Calculated properties

Calculations on a substitutional O impurity at the N site (next to 1 Hf and 5 Ti) in HfZr2Ti5N4 (Pmm2, #25) (sublattice concentration 1/12) with DFT-PBEsol yield a DOS near EF (about ±0.4 eV) of 0.533 states/eV per atom.